First-principles data

## orthorhombic gallium orthoarsenate (space group C222₁, No. 20), (110) facet, thickness t = 5.0 Å
MACE-MPA-0+D3(BJ) (machine-learned potential) results
surface energy: 0.6 J/m2

## rhombohedral KO₃Br (space group R3m, No. 160), (11-20) facet, thickness t = 5.9 Å
r2SCAN results
surface energy: 0.2 J/m2